First-principles data

Calculations on the (11-20) surface of hcp Au in P63/mmc (5.7 Å film) with DFT-LDA (remark: doubtful: it includes the strain energy of another functional's geometry) yield a surface energy of 1.7 J/m². Measurements on Au (fcc, Fm-3m) find a mean surface energy of 1.4 J/m².
With MACE-MPA-0 (machine-learned potential), we obtain for intermetallic Sc<sub>4</sub>CuAg<sub>5</sub> in Cmmm an energy of formation of -0.3 eV per atom.
With HSE06 hybrid DFT, we obtain for ZnCoTe2O6 in P21/c a volume of 12 Å³ per atom.
With r2SCAN meta-GGA, we obtain for Co substituting for Cu in Cu2FeGeSe4 in Fmm2 (1 in 8) a density of states within about 0.4 eV of the Fermi level of 0.156 states/eV per atom, a spin polarisation near the Fermi level of -16.20 %, a net spin moment of the cell of 2.008 μB and a largest spin moment on one atom of 3.347 μB.
With r²SCAN+D3(BJ), we obtain for phosphorus incorporated on the tellurium sublattice (PTe) (next to 3 Sb) in BiSb<sub>2</sub>Te<sub>3</sub> in P-3m1 (substituted fraction x = 1/18) a calculated gap between filled and empty levels of 0.000 eV.
With MGGAC, we obtain for neutral interstitial fluorine (F<sub>i</sub>) in Al<sub>4</sub>N<sub>3</sub>P in Pm (supercell size: 32 atoms) (remark: doubtful) a net spin moment of the cell of 0.334 μB and a largest spin moment on one atom of 0.053 μB.
Calculations on intermetallic Zr<sub>2</sub>V<sub>3</sub>Ir in R-3m with r²SCAN+SOC yield a density of states within about 0.4 eV of the Fermi level of 0.782 states/eV per atom.
With HSE06 hybrid DFT, we obtain for a (11-20) slab of intermetallic BaSrIrGa in R3m (d<sub>slab</sub> = 6.5 Å) a density of states within about 0.2 eV of the Fermi level of 0.648 states/eV per atom.
With r2SCAN meta-GGA, we obtain for aluminum incorporated on the gallium sublattice (AlGa) (4-fold site) in intermetallic ScIr<sub>2</sub>Ga<sub>7</sub> in Fmmm (substituted fraction x = 1/21) a substitution energy of -0.3 eV.
With r2SCAN meta-GGA, we obtain for a (11-20)-oriented CoPtNiSi3 surface in R3m (5.6 Å thick layer) a calculated band gap of 0.0 eV.
With SCAN+rVV10, we obtain for platinum incorporated on the silver sublattice (PtAg) (13-fold site) in intermetallic Ag<sub>2</sub>Cu in P4/nmm (substituted fraction x = 1/16) (remark: doubtful: it includes the strain energy of another functional's geometry) a substitution energy of -0.5 eV.
Calculations on strontium indium aluminum germanide (SrInAlGe<sub>2</sub>) in P3m1 with HISS yield a density of states within about 0.4 eV of the Fermi level of 0.064 states/eV per atom.